When PdTa2Te5Se (space group Cm) is calculated with r2SCAN+rVV10, the mean distance from the Pd site to its 4 nearest neighbours is 2.629 Å.